Computed values

Formula & Case & Method & Remark & log10 of the uptake rate ratio of Cu(110) to SiO$_{2}$ at 150 °C \\
\hline
bare Cu(110) vs. a-SiO$_{2}$ (4.1 OH/nm²) & initial uptake of tricarbonyl(trimethylenemethane)ruthenium with no inhibitor, gas-phase precursor at a pressure of 10 Pa & transition-state theory on rev-vdW-DF2//r²SCAN+rVV10 (no better than guessing on published processes) & this method missed its lab check on sticking probabilities; first steps on ideal surfaces, not a film's selectivity; one patch of a glass that a learned potential made; the reference surface relaxed to a lower form; the slab has a lower form; this approach missed its lab check on selectivity; uptake on Cu(110) may be too high & 8.7 \\